compound & space group & case & functional & result \\
\hline
TiPtSSe3 & Pm & -0.75% biaxial strain in the (100) plane & r²SCAN+D3(BJ) & lowest zone-center optical phonon frequency (negative if imaginary) 95.80 1/cm \\
Sn$_4$S$_5$Se$_3$ & Pm, No. 6 & - & rVV10 & lowest zone-center optical phonon frequency (negative if imaginary) 27.14 1/cm \\
Cu$_2$GeO$_3$ & Imm2, No. 44 & - & DFT (PBEsol) & lowest zone-center optical phonon frequency (negative if imaginary) -82.43 1/cm \\
Ag4TiTe3S & Cm & - & r2SCAN meta-GGA & lowest zone-center optical phonon frequency (negative if imaginary) 28.39 1/cm \\
Zn$_2$SiO$_4$ phase III & - & - & DFT (PBEsol) & lowest zone-center optical phonon frequency (negative if imaginary) 65.78 1/cm \\
RuAu$_3$ & Pm-3m, No. 221 & - & DFT-LDA & lowest zone-center optical phonon frequency (negative if imaginary) 93.37 1/cm \\
Ga$_2$AlP$_3$ & I-4m2, No. 119 & (001) biaxial strain, ε = +0.75% & DFT (PBEsol) & lowest zone-center optical phonon frequency (negative if imaginary) 97.58 1/cm; isotropic average of the lattice thermal conductivity tensor at 300 K 43.38 W/m·K; phonon thermal conductivity κ$_{ph}$ in the plane normal to c at 300 K 47.02 W/m·K; isotopically pure lattice thermal conductivity κ$_{pure}$ at 300 K, averaged over x, y and z 44.55 W/m·K \\
YCuNiGe$_2$ & I-4m2, No. 119 & - & PET-OMat-S (machine-learned potential) & lowest zone-center optical phonon frequency (negative if imaginary) 79.96 1/cm \\